gas-phase silylation Ir(EtCp)(chd) + SiH4 → Ir(SiH3)(chd) + EtCpH, EtCpH: 1-ethylcyclopentadiene, chd: 1,3-cyclohexadiene by PW6B95-D3(BJ)//ωB97X-D3(BJ) (remark: not checked against measurements) => reaction enthalpy ΔH_r (298 K) 209.0 kJ mol⁻¹
gas-phase TeH⁺ production via e⁻ + TeH(SiH3) → TeH⁺ + SiH3 + 2e⁻ by PBE0-D3(BJ)//ωB97X-D3(BJ) (remark: not checked against measurements) => 0 K thermochemical limit for the reaction 11.69 eV
NH2/NH-terminated amorphous Si3N4 (4.3 NH2/nm², 4.3 NH/nm²), reaction [C4H11N]* + HfCl4 → [C4H11N]·HfCl4 at a full inhibitor layer of butylamine (bound by BuNH2 → C4H11N*; 1.7 per nm²), less one molecule per cell,, in-plane cell area 1.16 nm² by r²SCAN+rVV10 (remark: one patch of a glass that a learned potential made; the reference layer relaxed to a lower form; the slab has a lower form) => partial charge of the reacting Si atom at the transition state from Bader analysis 3.08 e, partial charge of the reacting N atom at the transition state from Bader analysis -1.29 e, partial charge of the reacting Hf atom at the transition state from Bader analysis 2.48 e
NH2/OH/NH-terminated amorphous Si2N2O (1.7, 3.4 and 3.4 groups/nm², respectively), reaction O-H* + HfCp(NMe2)3 → O-Hf(NMe2)3* + CpH (HfCp(NMe2)3 = (cyclopentadienyl)tris(dimethylamido)hafnium), in-plane cell area 1.18 nm² by r²SCAN+rVV10 (remark: one patch of a glass that a learned potential made; the slab has a lower form) => partial charge of the reacting O atom at the transition state from Bader analysis -1.52 e, partial charge of the reacting H atom at the transition state from Bader analysis 0.41 e, partial charge of the reacting Hf atom at the transition state from Bader analysis 2.44 e